oxygen vacancy in low-density amorphous InGaZnO4 (5.53 g/cm³), mean over samples, Fermi level at the conduction band minimum, against ½O2; HSE06 (remark: a learned potential made the glass; not checked against measurements); sum of the lowest formation energy and the long-range migration barrier, charge +2: 3.92 eV